We ran HSE06 on a (101̄0) slab of LaC₈ (space group No. 191) (slab thickness = 8.6 Å) and found that its work function is 1.5 eV.